DFT results

Pd₂PtSe₆ (No. 148) by DFT-r2SCAN (remark: doubtful: it includes the strain energy of another functional's geometry) => energy of mixing from PdSe2 and PtSe2 in the P-3m1 structure 5.706 meV/atom